Calculated properties

bare Ru(0001) slab, surface Ru atom (bonded to 9 Ru, and to Ru of the adsorbate; level with the adsorbate-free surface's top heavy atom; one of 3 alike) beside the adsorbed product of the step RuCp2 → Ru(C5H5)* + C5H5*, areal coverage of 0.99 per square nanometer
functional: RPBE ΔSCF on r2SCAN+rVV10 geometries
remark: its lab check passed, but had no case like this; the product may have lower forms
Ru 3d5/2 core-level binding energy (CLBE, Fermi-level reference, aligned to one measured peak): 279.84 eV
Ru 3d5/2 binding energy shift relative to the substrate peak: -0.16 eV

Si0.5Ge0.5(100)-(2×1), with one H on each dimer atom, Ru atom (in O3Ru; bonded to 3 O, and to Ge of the surface) of reacted RuO4 (split into O3Ru (on Ge and Si) and O (on Si)), coverage 0.82 per nm²
functional: HSE06 ΔSCF on r2SCAN+rVV10 geometries
remark: its lab check passed, but had no case like this; one random arrangement of the alloy; its calibration, in a metal, may not carry over; other products may be lower; less sure, as electrons probably drifted into a level that the hole pulls down; less sure for a transition metal in a compound
Ru 3d5/2 XPS binding energy referred to the vacuum level of the surface before adsorption and calibrated to a single measured peak: 288.16 eV

bare, unpassivated (110) RuAl, surface Ru atom (bonded to 6 Al and 4 Ru, and to Ti of the adsorbate; 0.1 Å below the adsorbate-free surface's top heavy atom) beside intact adsorbed TiF4, areal coverage of 1.00 per square nanometer
functional: RPBE ΔSCF on r2SCAN+rVV10 geometries
remark: its lab check passed, but had no case like this; its calibration, in a metal, may not carry over
Ru 3d5/2 core-level binding energy (CLBE, Fermi-level reference, aligned to one measured peak): 278.87 eV

bare Mo(110) slab, Ru atom (in C8H10O2Ru; bonded to 6 C, and to 3 Mo of the surface) of the adsorbed product of the step Ru(dmbd)(CO)3 → Ru(dmbd)(CO)2* + CO* (dmbd = 2,3-dimethylbutadiene), areal coverage of 0.89 per square nanometer
functional: r2SCAN ΔSCF on r2SCAN+rVV10 geometries
remark: its lab check passed, but had no case like this; its calibration, in a metal, may not carry over; the product may have lower forms; less sure for a transition metal in a compound
Ru 3d5/2 core-level binding energy (CLBE, Fermi-level reference, aligned to one measured peak): 280.27 eV